In2PN [P-4m2, no. 115], Si(P) defect, 1 out of 8 by PBE (remark: doubtful) → total magnetic moment per cell 0.258 μ_B, maximum spin magnetic moment on a single atom 0.043 μ_B
ScYSi2O7 [C2], neutral Li interstitial, 33-atom cell, from the pure elements by AM05 (remark: doubtful: it includes the strain energy of another functional's geometry) → formation enthalpy 1.51 eV